Crystal & Space group & Case & Method & Result \\
\hline
Ga2Al4O10 & Pnnm & - & HSE06 & calculated energy band gap 5.67 eV \\
W7Hf(22-1) surface & C2/m & - & r²SCAN & work function Φ 4.71 eV \\
BiCu6Ca6SbP4 & Amm2 & - & r2SCANh & density 4.80 g/cm3; energy above the convex hull of competing phases 206 meV atom⁻¹ \\
Os4WZrSc2(113) surface & P4/mmm & - & r²SCAN & surface energy γ 2.86 J/m^2 \\
Ca2C3 & C2/m & - & r²SCAN & net magnetization 0.00 Bohr magnetons per atom \\
AlCd2Pt5Si7 & Cmm2 & helium interstitial & r²SCAN & binding energy of a single interstitial He atom -1.04 eV; relaxation volume of one He interstitial 3.3 Å^3; net spin moment change of the simulation cell after inserting one helium atom 0.00 Bohr magnetons \\
W3TaAgS8 & P63/mmc & - & r²SCAN & ΔHf -0.88 eV/atom \\
Zn7GeF16 & Pm & - & r2SCAN+rVV10 & net magnetization 0.00 Bohr magnetons per atom \\